First-principles data

When Rb3Fe2S4 (Pnma) is calculated with r2SCAN+rVV10, the stiffness coefficient c11 is 45.9 GPa, the stiffness coefficient c12 is 16.5 GPa, the stiffness coefficient c13 is 19.6 GPa, the stiffness coefficient c22 is 50.2 GPa, the stiffness coefficient c23 is 16.9 GPa and the stiffness coefficient c33 is 44.8 GPa.
We ran DFT (r2SCAN) on CoIr3 (Pm-3m, cubic) and found that its interband ε_2 at 3 eV is 15 and its interband ε_2 at 5 eV is 7.7.
When Na4BiIn3O8 (R-3m) is calculated with r2SCAN shifted to the HSE06 gap, the calculated absorption onset energy minus bandgap is 1.13 eV, the energy at which direct absorption first reaches 10 per micrometre is 3.61 eV, the direct-transition absorption coefficient α(589 nm) is 0.00 per μm and the ideal solar cell efficiency η (thickness L = 0.5 μm, direct absorption) is 0.6 %.
We ran r2SCAN+U on CoMn2O4 (I41/amd, tetragonal) and found that its pressure derivative of the band gap is -16.0 meV/GPa, its calculated volumetric deformation potential of the energy gap is 2.43 eV, its calculated a_V (lowest direct gap) is 2.41 eV, its log-log slope of magnetic moment versus volume is 0.19 and its hydrostatic bulk modulus is 152 GPa.